Computed values

crystal  space group  case  method  remark  γ_surf [J/m2]
CsCuBr3  I4/mmm, No. 139  (100) facet, 7.3 Å film  r2SCAN+SOC  doubtful: it includes the strain energy of another functional's geometry  0.14
Hf5Zn3  P4/mmm, No. 123  (110) facet, 4.5 Å film  DFT-r2SCAN  -  1.99